revTPSS gives hexagonal LiNi2Si (P63/mmc) a calculated bandgap of 0.0 eV. GW (G0W0@PBE) predicts that rock-salt lead(II) telluride (+2.4% strain along the [001] axis, no transverse cell relaxation) has a calculated bandgap of 1.1 eV. In the lab, unstrained PbTe (Fm-3m) shows a band gap of 0.31 eV (direct).